At the HSE06 level, triclinic C₂₀H₂₂Cl₂N₂O₆PdS₂ (P1̄) shows a calculated lowest direct bandgap of 2.56 eV and a calculated fundamental gap including spin–orbit effects of 2.51 eV. According to r²SCAN+rVV10 shifted to the HSE06 gap, orthorhombic Tl₂SeS₂ (Cmc2₁) has a static refractive index n(0) of 3.00, a high-frequency relative permittivity of 9.02, an optical constant n at 589 nm of 3.49, a Δn(λ → ∞) of 0.304, a double refraction for 589 nm light of 0.551 and a direct absorption onset at α = 1 μm⁻¹ of 1.48 eV. At the r²SCAN level, orthorhombic Hf₃C₂N (Immm) shows a small-sphere absorption in water over the 400–700 nm range of 17 μm²/μm³ and a small-sphere absorption in water over the 700–1350 nm range of 16 μm²/μm³. At the r²SCAN level, LaTi2Pt2 (I4/mmm) shows a calculated band gap of 0.0 eV. According to r²SCAN, monoclinic Zn₂As₂O₇ (C2/c) has a formation energy from the elements of -1.5 eV per atom. At the r²SCAN level, hexagonal BaCuP (P6₃/mmc) shows a small-sphere absorption in water over the 400–700 nm range of 13 μm²/μm³ and a small-sphere absorption in water over the 700–1350 nm range of 1.0 μm²/μm³. At the r²SCAN+U level, monoclinic Li₄Ni₃Mn₃Te₂O₁₆ (Cm) shows a number of 3d electrons per nickel atom in filled states of 8.2, a mean energy of the filled nickel 3d states measured from the valence band edge of -3.10 eV, a number of 3d electrons per manganese atom in filled states of 4.9, a mean energy of the filled manganese 3d states measured from the valence band edge of -4.32 eV, a number of 5s electrons per tellurium atom in filled states of 0.7 and a mean energy of the filled tellurium 5s states measured from the valence band edge of -10.92 eV. According to r²SCAN, La4CoSnSb (Cmcm) has a number of 5s electrons per tin atom in filled states of 1.4, a Sn 5s-band center vs. E_F (occupied states) of -6.82 eV, a number of 5p electrons per tin atom in filled states of 3.2, a Sn 5p-band center vs. E_F (occupied states) of -1.39 eV, a number of 5s electrons per antimony atom in filled states of 1.6 and a Sb 5s-band center vs. E_F (occupied states) of -9.17 eV. At the r²SCAN level, hexagonal MgZrAu (P6₃/mmc) shows a DOS(E_F) (with SOC) of 0.50 per eV per atom. At the HSE06 level, trigonal Ac₂O₂(CN₂) (P3̄m1) shows a calculated lowest direct bandgap of 4.69 eV, a calculated fundamental gap including spin–orbit effects of 4.50 eV and a calculated minimum vertical band gap in the presence of SOC of 4.58 eV. At the r²SCAN level, tetragonal Na₂SrV₄O₁₂ (P4/nbm) shows a number of 3d electrons per vanadium atom in filled states of 2.9, a mean energy of the filled vanadium 3d states measured from the valence band edge of -2.98 eV, a number of 2p electrons per oxygen atom in filled states of 4.8 and a mean energy of the filled oxygen 2p states measured from the valence band edge of -1.95 eV. According to r²SCAN+rVV10, Au2TlP (I-42d) has a volume per atom of 25 Å^3/atom.